Computed values

At the PBEsol+DMFT level, ordered Zr0.75Ti0.25As (P3m1, no. 156) (at p = 7.5 GPa) shows a largest screened d-shell local moment in the paramagnetic phase of 0.116 μ_B, a maximum short-time (τ = 0) d-shell moment of 1.613 μ_B and a quasiparticle mass enhancement of 1.063.

At the PBEsol+DMFT level, Mn2Ni4PtPd (Pmmm) (+0.75% biaxial strain in the (001) plane) shows a largest screened d-shell local moment in the paramagnetic phase of 3.735 μ_B and a maximum short-time (τ = 0) d-shell moment of 3.863 μ_B.

At the PBEsol+DMFT level, Cu4CdCaO6 (Pmm2, no. 25) (+1% (001) biaxial strain, out-of-plane dimension fixed) shows a largest screened d-shell local moment in the paramagnetic phase of 0.837 μ_B and a maximum short-time (τ = 0) d-shell moment of 0.937 μ_B.

At the PBEsol+DMFT level, Hf2NbVN4 (P-1) (P-1 order with 60% unlike pairs) shows a largest screened d-shell local moment in the paramagnetic phase of 0.330 μ_B, a maximum short-time (τ = 0) d-shell moment of 1.781 μ_B and a quasiparticle mass enhancement of 1.419.

At the PBEsol+DMFT level, Al3Ni2 (I4/mmm, no. 139) (-1.2% axial strain in the [100] direction) shows a largest screened d-shell local moment in the paramagnetic phase of 0.022 μ_B, a maximum short-time (τ = 0) d-shell moment of 0.927 μ_B and a quasiparticle mass enhancement of 1.103.

According to PBEsol+DMFT, FeB4 (Pnnm) has a largest screened d-shell local moment in the paramagnetic phase of 0.161 μ_B, a maximum short-time (τ = 0) d-shell moment of 1.597 μ_B and a quasiparticle mass enhancement of 1.175.

According to PBEsol+DMFT, Sr2Fe2BiSbN (Cm) (on the lattice of Sr2Fe2BiAsN) has a largest screened d-shell local moment in the paramagnetic phase of 0.788 μ_B, a maximum short-time (τ = 0) d-shell moment of 1.986 μ_B and a quasiparticle mass enhancement of 1.805.

At the PBEsol+DMFT level, BaMnWO6 (P312) shows a largest screened d-shell local moment in the paramagnetic phase of 2.955 μ_B and a maximum short-time (τ = 0) d-shell moment of 3.157 μ_B.

According to PBEsol+DMFT, Co5Ir2Ag3 (P3m1, no. 156) has a largest screened d-shell local moment in the paramagnetic phase of 1.027 μ_B, a maximum short-time (τ = 0) d-shell moment of 1.681 μ_B and a quasiparticle mass enhancement of 2.346.

According to PBEsol+DMFT, CoFe6 (R-3m, no. 166) (at p = 4.5 GPa) has a largest screened d-shell local moment in the paramagnetic phase of 1.810 μ_B and a maximum short-time (τ = 0) d-shell moment of 2.353 μ_B.

According to PBEsol+DMFT, AuMo2Se4 (Fd-3m, no. 227) (using the Cr2AuSe4 cell parameters) has a largest screened d-shell local moment in the paramagnetic phase of 1.768 μ_B and a maximum short-time (τ = 0) d-shell moment of 2.416 μ_B.

At the PBEsol+DMFT level, HfZrNi4 (P-3m1) shows a largest screened d-shell local moment in the paramagnetic phase of 0.069 μ_B, a maximum short-time (τ = 0) d-shell moment of 1.049 μ_B and a quasiparticle mass enhancement of 1.235.

At the PBEsol+DMFT level, Co2Ge (Pnma, no. 62) ([010] axis strained by +1.6%, remaining dimensions unchanged) shows a largest screened d-shell local moment in the paramagnetic phase of 0.373 μ_B, a maximum short-time (τ = 0) d-shell moment of 1.446 μ_B and a quasiparticle mass enhancement of 1.695.

According to PBEsol+DMFT, GaNi6Ca2C (R-3m, no. 166) has a largest screened d-shell local moment in the paramagnetic phase of 0.040 μ_B, a maximum short-time (τ = 0) d-shell moment of 0.985 μ_B and a quasiparticle mass enhancement of 1.287.

According to PBEsol+DMFT, In2Fe3 (R-3m, no. 166) has a largest screened d-shell local moment in the paramagnetic phase of 1.602 μ_B, a maximum short-time (τ = 0) d-shell moment of 2.248 μ_B and a quasiparticle mass enhancement of 3.881.

At the PBEsol+DMFT level, VTiO4 (C2/m, no. 12) shows a largest screened d-shell local moment in the paramagnetic phase of 0.971 μ_B and a maximum short-time (τ = 0) d-shell moment of 1.577 μ_B.

At the PBEsol+DMFT level, VPd3 (Pm-3m) (-0.5% biaxial strain in the (001) plane) shows a largest screened d-shell local moment in the paramagnetic phase of 1.686 μ_B, a maximum short-time (τ = 0) d-shell moment of 2.413 μ_B and a quasiparticle mass enhancement of 2.555.

According to PBEsol+DMFT, ScMnSe3 (Pnma) has a largest screened d-shell local moment in the paramagnetic phase of 4.154 μ_B and a maximum short-time (τ = 0) d-shell moment of 4.264 μ_B.

At the PBEsol+DMFT level, Cu3Ti (Pm-3m, no. 221) shows a largest screened d-shell local moment in the paramagnetic phase of 0.802 μ_B, a maximum short-time (τ = 0) d-shell moment of 1.794 μ_B and a quasiparticle mass enhancement of 1.456.

At the PBEsol+DMFT level, Ti5VAg8 (Cmmm) (remark: not the ground state) shows a largest screened d-shell local moment in the paramagnetic phase of 2.811 μ_B and a maximum short-time (τ = 0) d-shell moment of 3.147 μ_B.

According to PBEsol+DMFT, Au2NiMg3 (P4/mmm, no. 123) has a largest screened d-shell local moment in the paramagnetic phase of 0.065 μ_B, a maximum short-time (τ = 0) d-shell moment of 0.833 μ_B and a quasiparticle mass enhancement of 1.103.

At the PBEsol+DMFT level, Ti5Si (R32) shows a largest screened d-shell local moment in the paramagnetic phase of 0.175 μ_B, a maximum short-time (τ = 0) d-shell moment of 1.667 μ_B and a quasiparticle mass enhancement of 1.203.

According to PBEsol+DMFT, FeRh5 (P4/mmm, no. 123) (at p = 15 GPa) (remark: not the ground state) has a largest screened d-shell local moment in the paramagnetic phase of 1.560 μ_B, a maximum short-time (τ = 0) d-shell moment of 2.321 μ_B and a quasiparticle mass enhancement of 1.907.

According to PBEsol+DMFT, SnNb2 (I4/mmm, no. 139) has a largest screened d-shell local moment in the paramagnetic phase of 0.051 μ_B, a maximum short-time (τ = 0) d-shell moment of 1.745 μ_B and a quasiparticle mass enhancement of 1.112.

According to PBEsol+DMFT, Cr2N (Pbcn, no. 60) has a largest screened d-shell local moment in the paramagnetic phase of 0.473 μ_B, a maximum short-time (τ = 0) d-shell moment of 2.048 μ_B and a quasiparticle mass enhancement of 1.538.

According to PBEsol+DMFT, Ti6O (P-31m, no. 162) (-3.6% (11-20) biaxial strain, out-of-plane dimension fixed) has a largest screened d-shell local moment in the paramagnetic phase of 0.107 μ_B, a maximum short-time (τ = 0) d-shell moment of 1.646 μ_B and a quasiparticle mass enhancement of 1.211.

According to PBEsol+DMFT, Pd9FeMn2 (P-3m1, no. 164) has a largest screened d-shell local moment in the paramagnetic phase of 4.103 μ_B and a maximum short-time (τ = 0) d-shell moment of 4.181 μ_B.

At the PBEsol+DMFT level, Mn4As3 (C2/m) (remark: not the ground state) shows a largest screened d-shell local moment in the paramagnetic phase of 2.567 μ_B and a maximum short-time (τ = 0) d-shell moment of 2.961 μ_B.

At the PBEsol+DMFT level, BaRh3Zn2 (P6/mmm) shows a largest screened d-shell local moment in the paramagnetic phase of 0.147 μ_B, a maximum short-time (τ = 0) d-shell moment of 1.093 μ_B and a quasiparticle mass enhancement of 1.287.

According to PBEsol+DMFT, AlHfTi6 (P-6m2, no. 187) has a largest screened d-shell local moment in the paramagnetic phase of 0.164 μ_B, a maximum short-time (τ = 0) d-shell moment of 1.674 μ_B and a quasiparticle mass enhancement of 1.198.

According to PBEsol+DMFT, PbCoRuO6 (P312, no. 149) (-0.75% axial strain in the [0001] direction) has a largest screened d-shell local moment in the paramagnetic phase of 1.233 μ_B and a maximum short-time (τ = 0) d-shell moment of 2.015 μ_B.

At the PBEsol+DMFT level, IrRu5 (Cmmm) shows a largest screened d-shell local moment in the paramagnetic phase of 0.124 μ_B, a maximum short-time (τ = 0) d-shell moment of 1.586 μ_B and a quasiparticle mass enhancement of 1.181.